AlGaZnHf [Pmmm] by r2SCAN -> shear modulus 81 GPa, Young's modulus 197 GPa